First-principles data

| crystal | method | remark | highest occupied level relative to the bulk VBM [eV] | lowest unoccupied level minus the bulk CBM [eV] |
|---|---|---|---|---|
| diamond-cubic Si Σ17 (223)/[1-10] symmetric tilt GB | r²SCAN | from thin grains and few k-points, so it can be tenths of an eV off; a lower structure may exist; may depend on the cell's size | -0.13 | 0.06 |